Calculated properties

r2SCAN meta-GGA predicts that a Zn atom (bonded to 4 O; 3.58 Å from the defect) at an O vacancy (charge +2; the missing O was bonded to 2 In, 1 Ga and 1 Zn; nearest metals Ga at 2.2 Å, Zn at 2.4 Å, In at 2.4 Å, In at 3.0 Å and Zn at 3.4 Å) in amorphous InGaZnO4 (remark: such values missed their lab check; a learned potential made the glass) has a ⁶⁷Zn quadrupolar coupling constant C_Q of -19.3 MHz and an electric field gradient asymmetry parameter of 0.70.